Computed values

According to DFT-HSE06, an O atom (bonded to 2 Si at 1.64 to 1.65 Å with an angle of 136°; 3.5 Å from the defect's centre; 0.2 Å into the amorphous SiO2 from the interface) at a Si dangling bond (backed by three Si, a centre of the Pb family) (charge -1; 0.8 Å into the Si from the interface) in a stack of SiO2/Si(001) (remark: one small model of the interface) has an IAO atomic charge of oxygen in the electronic ground state of -0.90 e. According to DFT-HSE06, an O atom (bonded to 2 Si at 1.62 to 1.64 Å with an angle of 138°; 2.5 Å from the defect's centre; 0.8 Å into the Si0.5Ge0.5 from the interface) at interstitial H (charge -1; 1.0 Å into the amorphous SiO2 from the interface) in a stack of SiO2 on strained Si0.5Ge0.5(001) lattice-matched in plane to Si (remark: one small model of the interface; the alloy is an ordered stand-in; includes a wider rearrangement of the stack; atoms move off their sites) has an IAO atomic charge of oxygen in the electronic ground state of -0.89 e. At the DFT-HSE06 level, an O atom (bonded to 1 Zn at 2.04 Å and 2 In at 2.11 to 2.16 Å; 2.8 Å from the defect's centre; 2.6 Å into the amorphous InGaZn4O7 from the interface) at interstitial O (charge -2; 2.2 Å into the amorphous InGaZn4O7 from the interface) in a stack of a-Al2O3-coated a-InGaZn4O7 (remark: one small model of the interface; includes a wider rearrangement of the stack) shows an IAO atomic charge of oxygen in the electronic ground state of -1.00 e. According to DFT-HSE06, an O atom (bonded to 2 Hf at 1.90 to 1.94 Å with an angle of 142°; 0.8 Å from the defect's centre; 2.4 Å into the amorphous HfO2 from the interface at the Ga face (0001) of GaN) at an O vacancy (charge 0; 2.5 Å into the amorphous HfO2 from the interface at the Ga face (0001) of GaN) in a stack of HfO2 film on the GaN(0001) substrate (remark: one small model of the interface; atoms move off their sites) has an IAO atomic charge of oxygen in the electronic ground state of -0.67 e. At the DFT-HSE06 level, an O atom (bonded to 3 Si at 1.82 to 1.90 Å; 2.6 Å from the defect's centre; 0.4 Å into the 4H-SiC from the interface at the C face (000-1) of 4H-SiC) at a Si vacancy (charge +2; 1.4 Å into the 4H-SiC from the interface at the C face (000-1) of 4H-SiC) in a stack of SiO2 on the polar faces of 4H-SiC (remark: one small model of the interface; atoms move off their sites) shows an IAO atomic charge of oxygen in the electronic ground state of -0.80 e. According to DFT-HSE06, an O atom (bonded to 2 Al at 1.76 to 1.78 Å and 1 Ga at 1.85 Å; 2.0 Å from the defect's centre; 0.5 Å into the amorphous Al2O3 from the interface) at an O vacancy (charge +2; 1.9 Å into the amorphous Al2O3 from the interface) in a stack of a-Al2O3-coated a-InGa3Zn2O8 (remark: one small model of the interface) has an IAO atomic charge of oxygen in the electronic ground state of -0.87 e. At the DFT-HSE06 level, an O atom (bonded to 3 Al at 1.78 to 1.90 Å; 2.3 Å from the defect's centre; 3.3 Å into the amorphous Al2O3 from the interface at the N face (000-1) of Al0.25Ga0.75N) at an O vacancy (charge 0; 1.7 Å into the amorphous Al2O3 from the interface at the N face (000-1) of Al0.25Ga0.75N) in a stack of Al2O3 film on the Al0.25Ga0.75N(0001) substrate (remark: one small model of the interface; the glass has partly ordered; atoms move off their sites; a bond of the stack has broken) shows an IAO atomic charge of oxygen in the electronic ground state of -0.90 e. According to DFT-HSE06, an O atom (bonded to 1 B at 1.36 Å and 1 Si at 1.70 Å with an angle of 135°; bonded to the added B; 0.2 Å into the Si from the interface) at a Si dangling bond (backed by two Si and one O) with B in place of the Si (charge 0; 0.9 Å into the Si from the interface) in a stack of HfO2/Si(001) (remark: one small model of the interface) has an IAO atomic charge of oxygen in the electronic ground state of -0.63 e. According to DFT-HSE06, an O atom (bonded to 2 Si at 1.61 to 1.67 Å with an angle of 131°; 3.1 Å from the defect's centre; 1.5 Å into the amorphous SiO2 from the interface) at a Si dangling bond (backed by two Si and one Ge, a centre of the Pb family) (charge -1; 0.7 Å into the Si0.75Ge0.25 from the interface) in a stack of SiO2 on strained Si0.75Ge0.25(001) lattice-matched in plane to Si (remark: one small model of the interface; the alloy is an ordered stand-in) has an IAO atomic charge of oxygen in the electronic ground state of -0.92 e. According to DFT-HSE06, an O atom (bonded to 3 Hf at 2.08 to 2.27 Å; 2.4 Å from the defect's centre; 4.4 Å into the amorphous HfO2 from the interface) at an O vacancy (charge +2; 5.1 Å into the amorphous HfO2 from the interface) in a stack of a-HfO2-coated a-Al2O3 (remark: one small model of the interface; includes a wider rearrangement of the stack) has an IAO atomic charge of oxygen in the electronic ground state of -0.81 e. At the DFT-HSE06 level, an O atom (bonded to 1 H at 0.97 Å, 2 Zn at 1.97 to 2.00 Å and 1 In at 2.44 Å; bonded to the added H; 1.1 Å into the amorphous InGaZnO4 from the interface) at an O vacancy with added H (charge +3; 0.3 Å into the amorphous InGaZnO4 from the interface) in a stack of amorphous InGaZnO4 with an amorphous SiO2 overlayer (model #2) (remark: one small model of the interface; includes a wider rearrangement of the stack; atoms move off their sites; the passivant doesn't stay bonded at the defect) shows an IAO atomic charge of oxygen in the electronic ground state of -1.00 e. At the DFT-HSE06 level, an O atom (bonded to 3 Zr at 2.07 to 2.24 Å; 2.3 Å from the defect's centre; 4.7 Å into the amorphous ZrO2 from the other interface) at an O vacancy (charge +2; 5.5 Å into the amorphous ZrO2 from the interface) in a stack of a-ZrO2-coated a-Al2O3 (remark: one small model of the interface; includes a wider rearrangement of the stack) shows an IAO atomic charge of oxygen in the electronic ground state of -0.84 e. According to DFT-HSE06, an O atom (bonded to 3 Al at 1.85 to 1.96 Å; 2.8 Å from the defect's centre; 6.0 Å into the amorphous Al2O3 from the interface) at an O vacancy (charge 0; 3.8 Å into the amorphous Al2O3 from the interface) in a stack of Al2O3 on Si(001) (remark: one small model of the interface; includes a wider rearrangement of the stack) has an IAO atomic charge of oxygen in the electronic ground state of -0.87 e.